First-principles data

compound; space group; method; remark; energy of mixing from KAlS2 and KAlSe2 in the C2 structure [meV/atom]
AlKSeS; #5; PET-MAD-S 1.6 (machine-learned potential); doubtful: the cell and its end members may not have kept one structure; 5.751